Calculated properties

When MgGeN2 (magnesium germanium nitride) (P3m1) ([1-100], [0001] shear strain component = +4.5%) is calculated with DFT-PBEsol (remark: without LO-TO splitting), the ω_max(Γ) is 816 cm-1. We ran DFT-PBE on Co2Fe2MnNiPdPt (R3m) and found that its volume per atom is 13 A^3/atom. When Sc3InAlN5 (C2/m) is calculated with DFT-PBE (remark: doubtful), the effective mass of electrons is 0.69 mₑ. We ran DFT-PBEsol on BiMn2O6Sr (I4mm) and found that its D(E) averaged from about 0.2 eV below to about 0.2 eV above EF is 0.123 states/eV per atom, its spin polarisation in the vicinity of the Fermi level is 92.28 % and its largest local spin magnetic moment μ_spin is 2.757 Bohr magnetons. When MoSi4Zr (P2) (+0.8% axial strain in the [001] direction) is calculated with DFT-PBE, the maximum distance from Zr to its first-shell neighbors is 3.345 Å and the mean lateral strain ε_lat is -0.157 %. We ran PET-MAD-S 1.6+D3(BJ) (machine-learned potential) on HfSSe3Sn (P3m1) (remark: without LO-TO splitting) and found that its ω_max(Γ) is 295 cm-1. We ran DFT-PBEsol on rock-salt zinc(II) oxide (Fm-3m) (uniaxially strained by +2% along [110], zero transverse strain) and found that its elastic strain energy is 3.101 meV atom⁻¹ and its uniaxial stress (tension positive) is 5.387 GPa. We ran PET-OMat-S (machine-learned potential) on BaFe2HfO6 (P4/mmm) and found that its min. optical phonon freq. at Γ (imag. as negative) is -239.5 cm-1.